{"formula": "Rh3PtAl4", "sg": "P4/mmm", "case": "(110) surface, 10.4 Å film", "xc": "r²SCAN+SOC", "remark": "doubtful: it includes the strain energy of another functional's geometry", "γ_surf [J/m2]": 1.83}
{"formula": "KCuTe", "sg": "P-6m2", "xc": "HISS", "calculated bandgap energy [eV]": 1.89}
{"formula": "Zn4Sn3GeN8", "sg": "P1", "xc": "r2SCAN meta-GGA", "average distance between Sn and its 4 nearest neighbours [Å]": 2.064}
{"formula": "MoTa3W4", "sg": "P4/mmm", "case": "(110) surface, 6.8-Å-thick slab", "xc": "DFT (PBEsol)", "work function Φ [eV]": 4.82}
{"formula": "Bi4Pt3Te2", "sg": "P31m", "case": "I_{Te}, 1-in-6 replacement", "xc": "r2SCAN meta-GGA", "mean density of states in a window of roughly ±0.4 eV centred on EF [states/eV per atom]": 0.424}
{"formula": "Cd2MgSe4Zn", "sg": "P-42m", "case": "neutral Cd_{i}, vs. pure elements, 32 atoms/cell", "xc": "r²SCAN+SOC", "remark": "doubtful: it includes the strain energy of another functional's geometry", "E_f [eV]": 2.50}
{"formula": "Ag3NO3Se", "sg": "R3c", "case": "Br_{O}, 1-in-12 replacement", "xc": "HSE06 hybrid DFT", "remark": "doubtful: the run may have ended in a false, metastable or unconverged electronic or spin state", "calculated maximum gap around the Fermi energy [eV]": 1.832}
{"formula": "CoFe2NSn", "sg": "P4/mmm", "xc": "r2SCAN meta-GGA", "mean density of states in a window of roughly ±0.4 eV centred on EF [states/eV per atom]": 0.601, "spin polarisation in the vicinity of the Fermi level [%]": -33.95, "maximum local spin moment [Bohr magnetons]": 2.267}
{"formula": "Pd5Ti3", "sg": "P4/mmm", "xc": "PBEsol+DMFT", "maximum dynamically screened moment of a d shell in the paramagnetic state [Bohr magnetons]": 0.186, "largest instantaneous d-shell moment m_inst [Bohr magnetons]": 1.609}
{"formula": "Fe2O3", "sg": "R-3c", "case": "P substituting for O, 1 in 24", "xc": "SOGGA", "mean density of states in a window of roughly ±0.4 eV centred on EF [states/eV per atom]": 0.934, "spin polarisation in the vicinity of the Fermi level [%]": -39.59, "maximum local spin moment [Bohr magnetons]": 3.546}
{"formula": "tetragonal strontium hafnate", "sg": "I4/mcm", "xc": "MS-B86bl", "formation energy from the elements [eV per atom]": -3.29, "lab value": "SrHfO3 (monoclinic): formation enthalpy = -1783.6 kJ/mol (298 K)"}
{"formula": "MgCdSn8Te10", "sg": "P4/m", "xc": "revTPSS", "remark": "doubtful", "mean density of states in a window of roughly ±0.4 eV centred on EF [states/eV per atom]": 0.122}
{"formula": "Ge2O6Zr", "sg": "P-31m", "case": "(11-20) surface, 9.8-Å-thick slab", "xc": "DFT (PBEsol)", "γ_surf [J/m2]": 1.27}
{"formula": "monoclinic Pt3Si", "case": "(010) surface, 3.9-Å-thick slab", "xc": "r²SCAN+SOC", "work function Φ [eV]": 5.13}
{"formula": "HfS2SnTe2", "sg": "P3m1", "case": "neutral Sn_{Hf}, vs. pure elements, 24 atoms/cell", "xc": "N12", "remark": "doubtful: it includes the strain energy of another functional's geometry", "E_f [eV]": 2.88}
{"formula": "Ga2MgPt2Zn2", "sg": "R-3m", "xc": "r2SCAN meta-GGA", "cell parameter a [Å]": 4.329, "c-axis lattice parameter [Å]": 20.55}
{"formula": "LaRhSn2", "sg": "Cmcm", "case": "(001) surface, 9.2-Å-thick slab", "xc": "DFT (PBEsol)", "mean density of states in a window of roughly ±0.2 eV centred on EF [states/eV per atom]": 0.715}
{"formula": "monoclinic arsenic triselenide", "case": "S_{Se} (site 1 of 3), 1-in-24 replacement", "xc": "r²SCAN+SOC", "remark": "doubtful: it includes the strain energy of another functional's geometry", "ΔE_sub [eV]": -0.12}
{"formula": "AlGaNiO4", "sg": "Imma", "case": "neutral Ga_{Ni}, 28-atom supercell", "xc": "DFT (PBEsol)", "remark": "not the ground state; doubtful: the moment doesn't fit the electron count, so bands are partly filled on this k-mesh", "total magnetic moment per cell [Bohr magnetons]": 5.207, "maximum local spin moment [Bohr magnetons]": 1.439}
{"formula": "Al2Cd9O24Zn13", "sg": "P31m", "case": "intermediate defect pair", "xc": "r²SCAN+rVV10", "remark": "doubtful: the moment doesn't fit the electron count, so bands are partly filled on this k-mesh", "total magnetic moment per cell [Bohr magnetons]": 0.559, "maximum local spin moment [Bohr magnetons]": 0.023}
{"formula": "Fe5Si", "sg": "P-3m1", "case": "(11-20) surface, 3.9-Å-thick slab", "xc": "HSE12s", "calculated bandgap energy [eV]": 0.00}
{"formula": "Be3MnSe4", "sg": "P-43m", "xc": "HSE06 hybrid DFT", "remark": "not the ground state", "formation energy from the elements [eV per atom]": -0.90}
{"formula": "Ag4Al8CaSi", "sg": "P4mm", "xc": "DFT (PBEsol)", "mean density of states in a window of roughly ±0.4 eV centred on EF [states/eV per atom]": 0.287}
{"formula": "Sc3AsTe2", "sg": "C2/c", "case": "(010) surface, 18.0 Å film", "xc": "optB88-vdW", "remark": "doubtful: it includes the strain energy of another functional's geometry", "γ_surf [J/m2]": 1.25}